r²SCAN run on BaCaAu2P2 in P-3m1 finished: D_calc = 7.579 g cm⁻³, mean nearest-neighbor separation = 2.760 angstrom, cell length a = 4.343 angstrom, lattice parameter c = 8.492 angstrom, mean bond length between the Au site and its 3 nearest neighbours = 2.509 angstrom
r²SCAN run on Y₆O in P3̄1m, #162 finished: electronic density of states near the Fermi level (within about 0.2 eV) = 1.380 states/eV per atom
GGA-PBEsol run on CoAgCuBr₄ in I4̄, #82 (remark: doubtful: two programs disagree under PBEsol) finished: conduction-band effective mass = 6.28 m_e
optB86b-vdW run on PdPtTiY in F4̄3m, #216 finished: electronic density of states near the Fermi level (within about 0.2 eV) = 1.163 states/eV per atom, average electron speed at the Fermi level = 3.102 10⁵ m/s